| compound | symmetry | system | method | ¹⁴N isotropic hyperfine coupling constant [MHz] | ¹⁴N anisotropic hyperfine constant b (A∥ = a + 2b) [MHz] | quadrupolar coupling constant C$_{Q}$ for nitrogen-14 [MHz] | EFG asymmetry parameter η | integrated spin magnetization in the atom's Voronoi volume [electrons] | site-projected net spin of p character (PAW sphere) [electrons] |
|---|---|---|---|---|---|---|---|---|---|
| wurtzite AlN | P63mc | C on N's site next to Y on Al's site, charge 0, spin 1/2, about C3v symmetry, nucleus: N with 4 Al at 1.92 to 1.95 Å and 1 Y at 2.98 Å, 5.2 Å from the atom with the most spin | hybrid DFT (HSE06) | 0.79 | 0.35 | 0.39 | 0.00 | 0.006 | 0.004 |